When F on O's site next to a vacancy of Hf in monoclinic HfO2 (P21/c) is calculated with hybrid DFT (HSE06) (remark: the host may rearrange around F_O–v_Hf(0); the host may rearrange around v_Hf(-1)), the association energy (F_O^• + Vac_Hf′ ⇌ (F_O–Vac_Hf)^×, energy released on pairing) is 1.05 eV.

When a Si–vacancy defect pair (Si_Ga–Vac_Zn) in monoclinic InGaZnO4 (#10) (alloy with ordered site occupancy) is calculated with DFT (r2SCAN), the association energy (Si_Ga^• + Vac_Zn′′ ⇌ (Si_Ga–Vac_Zn)′, energy released on pairing) is 0.93 eV.